(010)-oriented ScHf₅C₆ surface in C2/m, slab thickness = 14.7 Å | PBEsol | surface energy γ 3.8 J m-2
V6Au in R-3, (10-10) surface, 6.4 Å film | PET-OMAD-S (machine-learned potential) | surface energy γ 2.3 J m-2
RbK2OsO4 in I-4m2, (100) surface, 12.7 Å film | PBEsol | surface energy γ 0.5 J m-2
(110)-oriented Ti₅Mo surface in P1̄, slab thickness = 5.3 Å | r2SCAN | surface energy γ 2.3 J m-2